At the r2SCAN+rVV10 with HSE06 band edges level, F4̄3m CdS(110) with an Im3̄m Fe(110) overlayer (remark: this method failed a lab check: a barrier's change between two metals on one substrate) shows an n-type SBH of -0.22 eV and a p-type SBH of 2.33 eV.